Calculated properties

When AgAuCs2S4Ti (space group C222) is calculated with DFT-r2SCAN, the average high-frequency dielectric constant is 4.945 and the direction-averaged n(0) is 2.224.